DFT results

| compound | space group | system | theory | remark | result |
|---|---|---|---|---|---|
| calcite-type ScBO$_{3}$ | - | holes | HSE06+SOC | - | Seebeck coefficient α for a doping density of 1e+18/cm³ at 300 K 793 uV/K; Seebeck coefficient α for a doping density of 1e+19/cm³ at 300 K 595 uV/K; Seebeck coefficient α for a doping density of 1e+20/cm³ at 300 K 397 uV/K; Seebeck coefficient α for a doping density of 1e+21/cm³ at 300 K 206 uV/K |
| MgTi$_{3}$N | Pm$\bar{3}$m | - | r2SCAN | - | highest lattice vibrational frequency 602 1/cm; average phonon frequency 292 1/cm; Debye temperature from the mean phonon frequency 559 K; widest phononic band gap 167 1/cm; ZPVE 54.2 meV per atom; specific heat at constant volume at 298 K 0.572 J/g·K |
| IrAsS$_{4}$ | C2/m | evaluated at temperature T = 300 K | r2SCAN+rVV10 | - | cutoff frequency for 50% of the phonon heat transport in 100 nm grains 92 1/cm; cutoff frequency for 90% of the phonon heat transport in 100 nm grains 199 1/cm |
| WMo$_{3}$Te$_{2}$Se$_{2}$S$_{4}$ | P3m1 | evaluated at temperature T = 600 K | r2SCAN+rVV10 | metallic, and in good metals electrons carry most of the heat; the lattice part leaves out scattering by electrons, so may be too high | lattice thermal conductivity κ$_{L}$ 20 W m-1 K-1; isotopically pure lattice thermal conductivity 21 W m-1 K-1; phonon thermal conductivity for a grain size of 100 nm 11 W m-1 K-1; thermal diffusivity of the lattice 9.9 mm²/s; C$_{V}$ 1.97 MJ/(m³ K); mode-heat-capacity-weighted average anharmonic linewidth as a percentage of frequency 0.67 |